Calculated properties

Crystal  Symmetry  Method  Bandwidth of hyperbolic dispersion [eV]  C* value in CIELAB colour space  CIE 1976 lightness (L*)  a* (+ red, − green)  Yellowness (b*)  Lowest plasma energy E$_{p}$ over electric-field directions [eV]
Pd$_{3}$Te$_{2}$  Cmcm  DFT (r2SCAN)  0.00  14  80  2  14  3.52
Cu3Al  I4/mmm  DFT (r2SCAN)  0.00  30  78  30  3  8.45